stannite-type Cu₂ZnSiS₄, (110) plane strained biaxially by -1.6%
functional: DFT-PBEsol
lowest photon energy hν with α ≥ 10 μm⁻¹: 2.611 eV
reflectivity at 589 nm: 27.84 %
n(589 nm): 3.224
optical extinction coefficient at a wavelength of 589 nm: 0.174
n(193 nm): 2.454
optical extinction coefficient at a wavelength of 193 nm: 1.797

Rb₂TeO₂F₄ (I4/m)
functional: GW (G0W0@r2SCAN)
lowest photon energy hν with α ≥ 10 μm⁻¹: 8.420 eV
reflectivity at 589 nm: 3.146 %
n(589 nm): 1.431
optical extinction coefficient at a wavelength of 589 nm: 0.000
n(193 nm): 1.511
optical extinction coefficient at a wavelength of 193 nm: 0.000